Simulation summary

Q: What does r2SCAN+rVV10 give for monoclinic Br6TlV [C2/m] (remark: doubtful: it includes the strain energy of another functional's geometry)?
A: The formation energy from the elements is -0.99 eV per atom.

Q: What does DFT-LDA give for ScRhFeCd [F-43m]?
A: The formation energy from the elements is -0.19 eV per atom.

Q: What does DFT (PBEsol) give for monoclinic BeHg2S5SeZn3 [Cm]?
A: The formation energy from the elements is -0.58 eV per atom.

Task: estimate the RPA@r2SCAN result for HfCdGa2 [P4/mmm].
Answer: formation energy from the elements -0.26 eV per atom

Q: What does r2SCAN meta-GGA give for trigonal PbSiSn2 [P3m1]?
A: The formation energy from the elements is 0.21 eV per atom.

Task: estimate the r2SCAN-L result for tetragonal IrNbTa2 [P4/mmm].
Answer: formation energy from the elements -0.38 eV per atom

Q: What does DFT (PBEsol) give for Pd4AgGaP [P4/mmm]?
A: The formation energy from the elements is -0.48 eV per atom.

Task: estimate the r2SCAN meta-GGA result for rhombohedral ordered Rb0.5K0.5Ba0.5Sr0.5Br3 [R3].
Answer: formation energy from the elements -2.36 eV per atom

Task: estimate the TM result for tetragonal CuGaMo4 [I422] (remark: doubtful: it includes the strain energy of another functional's geometry).
Answer: formation energy from the elements 0.13 eV per atom

Q: What does DFT-LDA give for rhombohedral HfN2Sc2 [R-3m] (remark: doubtful: it includes the strain energy of another functional's geometry)?
A: The formation energy from the elements is -1.87 eV per atom.

Task: estimate the RPA@r2SCAN result for Nb2Ru [P-3m1].
Answer: formation energy from the elements -0.26 eV per atom

Q: What does r2SCAN meta-GGA give for cubic InMgNiPd [F-43m]?
A: The formation energy from the elements is -0.42 eV per atom.

Q: What does DFT-LDA give for tetragonal Al3Fe4 [I4/mmm] (remark: doubtful: it includes the strain energy of another functional's geometry)?
A: The formation energy from the elements is -0.20 eV per atom.

Q: What does r2SCAN+D4+SOC give for monoclinic ordered HgS0.5Se0.25Te0.25 [Cm]?
A: The formation energy from the elements is -0.24 eV per atom.

Q: What does WC give for triclinic Li2S3SeSnZn [P1] (remark: doubtful: it includes the strain energy of another functional's geometry)?
A: The formation energy from the elements is -0.88 eV per atom.

Task: estimate the optB88-vdW result for tetragonal AuPt2Zn3 [P4/mmm].
Answer: formation energy from the elements -0.53 eV per atom

Task: estimate the SCAN+rVV10 result for tetragonal CaIr6LaTi4 [I4/mmm].
Answer: formation energy from the elements -0.92 eV per atom

Q: What does DFT-LDA give for orthorhombic AgAu [Pmmn]?
A: The formation energy from the elements is -0.04 eV per atom.
When Ag0.5Au0.5 (alloy, Fm-3m) is measured, the formation enthalpy is -0.95 kcal/mol (solid solution).

Q: What does DFT (PBEsol) give for rhombohedral Mo3NbZr2 [R-3m]?
A: The formation energy from the elements is -0.11 eV per atom.

Q: What does r2SCAN+rVV10 give for rhombohedral Ag2Cl6GePb [R3]?
A: The formation energy from the elements is -0.94 eV per atom.

Q: What does HSE06 hybrid DFT give for tetragonal InTa3 [P4/mmm] (remark: doubtful: it includes the strain energy of another functional's geometry)?
A: The formation energy from the elements is -0.03 eV per atom.

Task: estimate the r2SCAN+D3(BJ) result for monoclinic HLaSe2 [P2_1/m].
Answer: formation energy from the elements -1.47 eV per atom

Task: estimate the DFT (PBEsol) result for tetragonal CoSbTi [P4/nmm].
Answer: formation energy from the elements -0.46 eV per atom

Task: estimate the r2SCAN meta-GGA result for monoclinic HNaSn [P2_1/m].
Answer: formation energy from the elements -0.16 eV per atom